Computed values

compound	symmetry	case	theory	result
cubic AuAl2 (purple plague)	Fm-3m, cubic	substitutional La on the Al site (LaAl)	DFT (r2SCAN)	Bader charge of La 1.39 e; magnetic moment of La 0 μB; relaxation volume 26.0 Å³; shortest La-Au distance 2.83 Å; shortest La-Al distance 3.17 Å
hexagonal Co (cobalt)	P63/mmc, hexagonal	brittle cleavage along a (0001) sheet of La solutes occupying Co lattice sites, lanthanum sheet concentration 4.78/nm², equivalent to 1 in every 4 primitive planar cells, neutral supercell, to be split at an interlayer distance of 1.98 Å, La in the still intact crystal	DFT (PBEsol)	Bader charge of La 0.66 e; shortest La-Co distance 2.457 Å; magnetic moment of La 0.14 μB; expansion normal to the sheet 0.43 Å